DFT results

Within optB86b-vdW on r2SCAN geometries, dissolved Mo in Pd2Si (space group P-62m) (rich limits set by the pure elements or spontaneous vacancies, ignoring other compounds) (remark: the same calculation in r2SCAN missed its lab check) is found to have an equilibrium activation energy of diffusion by Pd vacancies, from its most stable site (Pd-rich) of 3.26 eV and an equilibrium activation energy of diffusion by Pd vacancies, from its most stable site (Si-rich) of 1.89 eV.